the 180° domain wall on (10-10) in wurtzite Al0.741Zn0.130Ti0.130N, the zigzag inversion boundary IDB*, one random arrangement of 216 sites by r2SCAN on r2SCAN+rVV10 geometries (remark: not checked against measurements) → DW energy 189 mJ/m², mean ΔEDW,mig (flat wall, single step) 387 mJ/m²
Si [Fd-3m], magnesium interstitial at the 90° Shockley partial, Burgers vector 1/6⟨112⟩, line along ⟨110⟩, glide plane (111), core structure: glide set, with the single-period reconstruction, one defect per 15.4 Å of line by r2SCAN meta-GGA (remark: this method missed its lab check; the clean core has a lower form, which was corrected for) → Eb to the dislocation (Eb > 0 attractive), EF − E_VBM = 0.08 eV 0.73 eV, Eb to the dislocation (Eb > 0 attractive), EF − E_VBM = 0.59 eV 1.10 eV
hydroxyl-terminated monoclinic HfO2(-111) with 2.3 terminal and 2.3 bridged OH per nm², band of the Hf-O stretch of OH bonded to two Hf (one mode per cell) at the reacting site before the step O-H* + O-MoO2Cl* → (O)2MoO2* + HCl (earlier: MoO2Cl2 binds at O-H and loses Cl as HCl), cell covering 1.3 square nanometres by r2SCAN+rVV10 (remark: other bonds also changed, which the equation doesn't show) → mean bond length ⟨r⟩ of the stretching bonds 2.094 Å, Cartesian harmonic force constant k coupling the two atoms along their bond 7.5 eV/Å²
a-SiO2 surface, OH coverage 4.1 nm⁻², etch step (*O)SiF3 + HF(g) + NH3(g) → *OH + NH3(g) + SiF4(g) (HF breaking the last Si-O back bond, with NH3 as the proton's relay; once the site has reacted with 2 HF), initial bond lengths at one Si site: Si–F 1.57, 1.57, 1.57 Å, Si–O 1.59 Å, cell area 1.45 nm² by HSE06-D3(BJ)//r2SCAN+rVV10 (remark: not checked against measurements; a structure isn't fully relaxed; one patch of a glass that a learned potential made; one site of one small amorphous model; the surface is metastable, as it has a lower form) → overall reaction energy, separated reactants to separated products 0.03 eV, reaction energy from the separated reactants to the separated products, at the best site found -0.02 eV, reaction energy before product desorption, relative to the separated reactants -0.87 eV
hydroxylated α-Al2O3(1-102) surface with 4.1 terminal and 4.1 bridging OH groups per nm², surface Al atom (bonded to 6 O; 1.7 Å below the adsorbate-free surface's top heavy atom) beside reacted HBr (split into Br (on Al) and H (on O)), θ = 0.82 nm⁻² by HSE06 ΔSCF on r2SCAN+rVV10 geometries (remark: its lab check passed, but had no case like this; its calibration, in a metal, may not carry over; other products may be lower) → Al 2p3/2 BE (vs. E_vac of the adsorbate-free surface, one-point calibration to experiment) 79.20 eV
SiH2I2* → SiHI2* + H* on Cl-precovered, Si-terminated NiSi2(111) (8.7 Cl/nm²), 1.15 nm² of surface per periodic cell by harmonic transition-state theory on RPBE//rev-vdW-DF2 (remark: the surface itself rearranges; the layer rearranges into a higher form than its reference, and a lower one may exist; the reactant is unbound in this method, so this means little) → log10(k1/s⁻¹), forward step, T = 200 °C -21.4, log10(k1/s⁻¹), forward step, T = 300 °C -15.4, log10(k1/s⁻¹), forward step, T = 400 °C -11.2
amorphous In-Ga oxide (In:Ga = 3:1), In atom (bonded to 7 O; to 6 O without the defect; 3.43 Å from the defect) at interstitial H (charge -1; as a hydroxyl; nearest metals Ga at 2.3 Å, In at 2.6 Å, In at 2.8 Å, Ga at 3.0 Å and In at 3.3 Å) by r2SCAN meta-GGA (remark: not checked against measurements; a learned potential made the glass; the structure isn't a minimum in HSE06; it may ionize in a larger cell; metals trap two of the electrons, and in HSE06 such forms are almost never as stable as charge +1; includes a lasting rearrangement of the glass; without the cell's charged background, about 0.2 eV higher per unit of positive charge; with the core hole its sign may differ) → initial-state indium 1s core-electron binding energy minus its mean value in the film without defects 0.11 eV, initial-state In 1s core-level binding energy shift relative to the same atom in the defect-free structure 0.05 eV
O vacancy with added H near the Al2O3/Al0.25Ga0.75N(0001) interface, 0.8 Å deep in a-Al2O3 on Ga-face Al0.25Ga0.75N (0001), interface 1 by r2SCAN meta-GGA (remark: one site in one model; a metastable level in HSE06; the passivant doesn't stay bonded at the defect; a nearby site is lower; a lower state of another sort isn't counted; the same calculation in HSE06 missed its lab check) → (+3/+2) charge transition level above the VBM of Al0.25Ga0.75N 1.40 eV
gaseous WO(OOH)F3 by ωB97X-D3(BJ) → total dipole moment 2.56 D
reaction Ir(MeCp)(cod)* → Ir(MeCp)* + cod* on Ir(111) precovered with 5.0 O per nm², 1.61 nm² cell, cod: 1,5-cyclooctadiene by r2SCAN+rVV10//rev-vdW-DF2 (remark: the same calculation in rev-vdW-DF2 missed its lab check on clean surfaces' barriers; the barrier may be too high, as the path starts above the reactants' lowest state; DFT didn't follow the whole path; the clean surface's value is doubtful) → transition-state energy relative to that on the clean surface, both referenced to the gas phase 0.22 eV
amorphous ternary oxide containing indium and zinc in a mole ratio of 1 to 2, O atom (bonded to 2 In and 2 Zn at 1.89 to 2.15 Å), defect-free quenched configuration #7 by LAK on r2SCAN geometries (remark: such values missed their lab check; a learned potential made the glass) → ¹⁷O quadrupolar coupling constant C_Q -1.66 MHz
AlN, hydrogen–hafnium complex (H_{i}–Hf_{Al}), charge +1, spin 1/2, about Cs symmetry, nucleus: Hf with 5 N at 2.03 to 2.92 Å and 1 H at 2.08 Å, part of the defect, 2.08 Å from the atom with the most spin by PBEsol on HSE06 geometries (remark: this charge is never the stable one; the isotropic part lacks core polarization) → isotropic hyperfine coupling constant of ¹⁷⁷Hf -11.8 MHz, ¹⁷⁷Hf anisotropic hyperfine parameter b (A∥ = a + 2b) 12.1 MHz
W5Si3 [I4/mcm], W5Si3 prototype, fully relaxed shear in the (110)[1-11] slip system by r2SCAN meta-GGA → strain perpendicular to the slip plane at a shear strain of 1.4% 0.0 %, strain perpendicular to the slip plane at a shear strain of 3.5% 0.1 %, strain perpendicular to the slip plane at a shear strain of 7% 0.4 %, strain perpendicular to the slip plane at a shear strain of 10.5% 0.8 %, strain perpendicular to the slip plane at a shear strain of 14% 1.5 %, strain perpendicular to the slip plane at a shear strain of 17.5% 2.5 %
distorted form of the adsorbate-free c-TaN(100) surface, surface Ta atom (bonded to 5 N, and to Br of the adsorbate; 0.5 Å below the adsorbate-free surface's top heavy atom; one of 2 alike) beside reacted Br2 (split into 2 × Br (on Ta)), θ = 0.65 nm⁻² by r2SCAN ΔSCF on r2SCAN+rVV10 geometries (remark: its lab check passed, but had no case like this; the thin slab distorts; the surface is metastable, as it has a lower form; the slab is probably too thin, so it may be 0.4 eV off; its calibration, in a metal, may not carry over; other products may be lower) → Ta 4f7/2 BE (vs. EF, one-point calibration to experiment) 24.00 eV
reaction Al(C2H5)2(EtCp)* → Al(C2H5)2* + (EtCp)* on Al-terminated Ni2Al3(10-11) by optB88-vdW//rev-vdW-DF2 (remark: the same calculation in rev-vdW-DF2 missed its lab check) → apparent activation barrier, referenced to the gas-phase reactant -2.19 eV
the reaction RuCl2(CO)3* + AlH2* → RuCl(CO)3* + AlH2Cl* on Al/Ru-terminated RuAl(110) by r2SCAN+rVV10//rev-vdW-DF2 (remark: the same calculation in rev-vdW-DF2 missed its lab check; the slab's lower magnetic state isn't used) → activation energy relative to the separately adsorbed reactants 0.95 eV